Calculated properties

Ge2Sb4S3Te5 (Cm), Se substituting for S (site 1 of 3), 1 in 9 / r²SCAN (remark: doubtful: it includes the strain energy of another functional's geometry) / energy of substitution: 0.00 eV